* clean Si(001)-(2×1) surface, band of the Ge-Si stretch of SiH bonded to two Cl and Ge (mixed with the skeletal bend at SiH bonded to two Cl and Ge; one mode per cell) at the reacting site after the step SiH2Cl2(g) → SiHCl2* + H* (at neighbouring atoms of two dimers in one row (bare Ge and bare Ge)), 2.4 nm² cell: PBEsol (remark: not checked against measurements; the product may have lower forms) infrared intensity (per cell, field normal to the surface) 0.2 km/mol
* α-cristobalite SiO<sub>2</sub>(101) surface with 4.9 single silanol groups per nm², band of the O-H stretch of OH bonded to Hf (the lower in wavenumber of 2 such; one mode per cell) at the reacting site after the step Hf-O-H* + SiH3(NiPr2) → Hf-O-SiH3* + HNiPr2 (earlier: HfCl4 binds at O-H and loses Cl as HCl, then H2O replaces the grafted group's Cl with OH, releasing HCl (three times)), 1.6 nm² cell: r²SCAN+rVV10 (remark: not checked against measurements; the product may have lower forms) infrared intensity (per cell, field normal to the surface) 16 km/mol